Simulation summary

Q: What does GLLB-SC give for Sr2PbTiO6 (P4mm)?
A: The mean electron mass is 0.38 m_e.

Task: estimate the DFT-PBEsol result for NaCl-type BaSe.
Answer: mean electron mass 0.40 m_e